Ag-Zn compound Ag7Zn3 in C2/m by PBEsol -> average volume per atom 15.8 Å³/atom
W-Mo compound W3Mo2 in Fmmm, under uniaxial strain of +1.5% in the [001] direction by r²SCAN -> average DOS within approximately ±0.2 eV of the Fermi level 0.481 states/eV per atom, uniaxial stress (tension positive) 5.244 GPa
C12H18Cd2Cl4N6Te2 in P-1 by vdW-DF3-opt2 (remark: doubtful) -> hole effective mass (harmonic mean over directions) 1.602 m₀
copper molybdenum oxide (CuMoO4) in C2/c by HSE06 (remark: doubtful: it includes the strain energy of another functional's geometry) -> E_f -1.54 eV/atom [lab value: CuMoO4 (P-1): formation enthalpy = -225 kcal/mol (298 K)]
cadmium mercury zinc telluride (Cd2Hg2ZnTe5) in I-4m2 by PBEsol (remark: doubtful: differences from other cells or methods may come from unequal k-meshes, smearings or other settings) -> G_Hill 15.11 GPa, aggregate Young's modulus Y (VRH) 40.57 GPa, elastic stiffness constant C11 67.26 GPa, elastic stiffness constant C12 25.32 GPa, elastic stiffness constant C13 36.94 GPa, elastic stiffness constant C33 54.84 GPa
wolframite-type MnMoO4 in P2/c by r²SCAN (remark: not the ground state) -> crystal density 5.284 g/cm^3, mean distance to the closest neighbouring atom 1.873 Å, unit-cell parameter a 4.757 Å, b-axis lattice constant 5.731 Å, length of lattice vector c 4.955 Å, ∠(a, c) of the conventional cell 90.58 deg [lab value: MnMoO4 (C2/m): density = 4.05 g/cm³]
rubidium nickel fluoride (RbNiF3) in Pm-3m, at the lattice parameters of KNiF3 by r²SCAN -> computed energy gap 3.18 eV
Li2C2N2SeS in P1, P1-ordered, unlike-pair fraction 67% by SevenNet-0 (machine-learned potential) -> aggregate shear-wave velocity VS 1.476 km s⁻¹, ΘD (elastic) 174.5 K
tetradymite-type Bi2Te2Se in R-3m, under uniaxial strain of +0.75% in the [1-100] direction by MACE-MPA-0+D3(BJ) (machine-learned potential) -> E(ε) − E(0) 0.240 meV per atom, uniaxial stress (tension positive) 0.318 GPa
Au5Ag4Bi in P3m1 by r²SCAN+SOC -> computed energy gap 0.00 eV
C6H4F8N2O6 in P-1 by HSE06+D3 -> unit-cell parameter a 5.018 Å, b-axis lattice constant 6.320 Å, length of lattice vector c 9.023 Å, crystal density 2.090 g/cm^3, mean distance to the closest neighbouring atom 1.260 Å, distance from oxygen to the closest atom in its first coordination shell 1.199 Å
Zr-Ta-Cr compound Zr2Ta3Cr in R-3m by PET-OMAD-S (machine-learned potential) -> average volume per atom 18.4 Å³/atom
Al6N3As2P in Cm by PET-MAD-S 1.6 (machine-learned potential) -> K0 124 GPa
Ruddlesden–Popper Sr3V2O7 by PET-OMat-S (machine-learned potential) -> average volume per atom 13.1 Å³/atom
Ti3Cu4SiGe in P-6, at the lattice parameters of Hf3Cu4SiGe by PBEsol+DMFT -> maximum PM-phase persistent d-shell moment 0.203 μ_B, largest instantaneous d-shell magnetic moment 1.671 μ_B, quasiparticle mass enhancement 1.207
MgCd3Zn2Te6 in P3m1 by PBEsol -> ΘD (elastic) 175.5 K
Fe-Rh-Ir compound FeRhIr4 in Amm2 by PBEsol -> reflectivity at 589 nm 69.58 %, 589 nm refractive index 3.421, extinction coefficient at 589 nm 5.043, 193 nm refractive index 0.856, extinction coefficient at 193 nm 2.250
yttrium aluminum oxide (Y3AlO6) in R3, external pressure of 9 GPa by AM05 -> computed minimum vertical band gap 4.714 eV
barium strontium tungsten selenide (Ba2SrWSe6) in C2/m by revM06 (remark: doubtful) -> computed minimum vertical band gap 2.090 eV
C7H6FN3O4S2 in P1, +2.4% biaxial (001) strain at constant perpendicular cell length by rVV10 -> E(ε) − E(0) 1.265 meV per atom, average in-plane stress (tensile positive) 0.637 GPa
Ti2Fe2RhNiAl2 in P-4m2 by PBEsol+DMFT -> maximum PM-phase persistent d-shell moment 0.276 μ_B, largest instantaneous d-shell magnetic moment 1.677 μ_B, quasiparticle mass enhancement 1.433
P4SO6 in P21/c, at 1 GPa by PBEsol+D3(BJ) -> electron effective mass 1.34 m₀
Ba4Cu2S5O in C2/m by PBEsol -> ⟨d⟩ from the Ba site to its 7 NNs 3.084 Å
Co-Ni-Pt-Cu compound Co4NiPt4Cu in Cm, external pressure of 4.5 GPa by r²SCAN -> average DOS within approximately ±0.2 eV of the Fermi level 0.807 states/eV per atom, spin polarization around the Fermi energy -60.33 %, maximum local spin moment 2.132 μ_B
Ag3GeS4 in Pmn2_1 by HSE06 -> average DOS within approximately ±0.4 eV of the Fermi level 0.469 states/eV per atom
Ca6SiGeO2 in P4/mmm by PBEsol -> G_Hill 53.79 GPa, aggregate Young's modulus Y (VRH) 126.2 GPa, elastic stiffness constant C11 137.0 GPa, elastic stiffness constant C12 28.12 GPa, elastic stiffness constant C13 27.97 GPa, elastic stiffness constant C33 137.1 GPa
Hf-Cr-Ni compound HfCrNi6 in Pmm2 by r²SCAN -> magnetic moment 0.00 μB/atom
titanium chromium aluminum carbide (TiCr2AlC2) in P6_3/mmc by MACE-MPA-0 (machine-learned potential) (remark: without LO-TO splitting) -> highest-frequency Γ mode without LO–TO splitting 603 cm-1
Co-Fe-Ni compound Co4Fe3Ni in P-4m2, external pressure of 6 GPa by r²SCAN -> average DOS within approximately ±0.2 eV of the Fermi level 0.564 states/eV per atom, spin polarization around the Fermi energy -47.20 %, maximum local spin moment 2.958 μ_B, M_orb for the most magnetic atomic species 0.051 μ_B
wurtzite GaP, shear strain of +3.38% between the [1-100] and [11-20] directions by SCAN -> electron effective mass 0.33 m₀ [lab value: GaP (F-43m): electron mass = 0.25 m_e (n-type, cyclotron mass, B along [100], pulsed-field cyclotron resonance)]
Tl2YBiS4 in P2/m, on the lattice of K2YBiS4 by HSE06 -> computed energy gap 1.40 eV
lithium germanide (Li8Ge) in I4/mmm by LDA (VWN) -> average DOS within approximately ±0.2 eV of the Fermi level 0.338 states/eV per atom